Computed values

a chemisorbed H atom on acac-modified Ru(0001) (ligand density 2.5 nm⁻²) (1.59 nm² cell, acac: acetylacetonate) was studied in RPBE//rev-vdW-DF2 (remark: the same calculation in rev-vdW-DF2 missed its lab check on clean surfaces), where its reaction energy of formation from gaseous H₂ equals -0.54 eV.